Calculated properties

| formula | symmetry | method | atomic volume [Å^3/atom] |
|---|---|---|---|
| Ta2Ru | Fmmm | optB86b-vdW | 16.5 |
| Cs2K2TeSe | Imma | r2SCAN meta-GGA | 44.1 |